## bare Rh(111), surface Rh atom (bonded to 9 Rh, and to O and C of the adsorbate; level with the adsorbate-free surface's top heavy atom; one of 2 alike) beside intact adsorbed dicobalt hexacarbonyl tert-butylacetylene, coverage 1.01 per nm²
r2SCAN on r2SCAN+rVV10 geometries results
remark: at best metastable, as a reacted form is lower
initial-state Bader charge of Rh (no core hole): 0.16 e
Bader charge of Rh with the core hole (hole charge included): 0.01 e